Simulation summary

an isolated Ar⁰–Y⁰ atom pair (spin-polarized (unrestricted), lowest state found) was studied in scalar-relativistic r²SCAN, where its expectation value of S² at a separation of 1.2 Å equals 3.76, its expectation value of S² at a separation of 1.3 Å equals 0.76, its expectation value of S² at a separation of 1.4 Å equals 0.76, its expectation value of S² at a separation of 1.5 Å equals 0.76, its expectation value of S² at a separation of 1.6 Å equals 0.76 and its expectation value of S² at a separation of 1.8 Å equals 0.78. Within HSE06 on r²SCAN geometries, an O atom (bonded to 3 Ga at 1.85 to 1.95 Å) in amorphous Ga2O3 (defect-free, quenched sample 2) (remark: such values missed their lab check; a learned potential made the glass) is found to have an oxygen-17 quadrupolar coupling C_Q of 4.61 MHz. an individual Mg adatom on the bare Ta-terminated (0001) face of θ-phase TaN was studied in r²SCAN+rVV10 (remark: this method missed its lab check on metal adatoms; the program warned about an electronic state; the slab's magnetism may be an artefact), where its ΔE$_{ads}$ from the free atom (negative = exothermic) equals -2.640 eV. the Si(SiH$_{3}$)F$_{2}$-SiH$_{3}$ + HO$_{2}$⁻ reaction in water (Si–Si bond oxidation, silicon cluster model) (3 extra explicit H2O, [etchant] = 1 M, multistep oxidation pathway) was studied in r²SCAN-D4/SMD//B3LYP-D4 (remark: this method missed its lab check; no saddle was found, so a constrained structure stands in for it), where its free energy of the Si–O bond-forming transition state TS1 relative to the isolated reactants at 25 °C equals 18.0 kJ/mol.